Computed values

| Crystal | Symmetry | System | Method | Remark | Result |
|---|---|---|---|---|---|
| Y₄AuAsSe₂ | P2/m | - | PBEsol | - | mean density of states in a window of roughly ±0.2 eV centred on EF 0.510 states/eV per atom |
| CTe₂ | Pbcn | +1.2% (001) biaxial strain | r2SCAN+D3(BJ) | doubtful | me* 0.77 m₀ |
| ordered Hg₀.₂Mg₀.₈O | I4/mmm | - | r2SCAN | - | enthalpy of formation -2.33 eV per atom |
| SnBiSe₃ | R-3 | +1.6% biaxial strain parallel to (0001), zero out-of-plane strain | rev-vdW-DF2 | - | strain energy Es 3.889 meV per atom; average in-plane normal stress (+ tensile, − compressive) 1.328 GPa |
| Hf2VGe2 | P4/mbm | - | PBEsol | - | average volume per atom 16.8 Å^3/atom |
| Pt3Pd2Cu | P-3m1 | at 9 GPa | revTPSS | - | mean density of states in a window of roughly ±0.2 eV centred on EF 1.412 states/eV per atom |
| Pb₂HgS₃ | Immm | - | PET-OMat-S (machine-learned potential) | - | average volume per atom 25.3 Å^3/atom |
| InAl3P4 | Amm2 | -1% biaxial strain in the (100) plane | GW (G0W0 from LDA) | - | computed bandgap 2.16 eV |
| YZrSbO6 | P-31c | - | vdW-DF-cx | doubtful: it includes the strain energy of another functional's geometry | configurational energy (P312 ordering taken as zero) -2.339 meV per atom |
| Zr₃GeO₈ | I-42m | shear strain of +2.4% between the [001] and [110] directions | N12 | - | strain energy Es 0.513 meV per atom; shear stress τ 0.649 GPa |
| Fe₂Co₃PdNi₂ | Cmmm | - | HSE06 | - | mean density of states in a window of roughly ±0.2 eV centred on EF 0.303 states/eV per atom; spin polarization near the Fermi level -31.91 %; highest spin magnetic moment among all atomic sites 3.326 μB |
| Ga₃AlAs₃Sb | R3m | - | HSE06 | - | enthalpy of formation -0.42 eV per atom |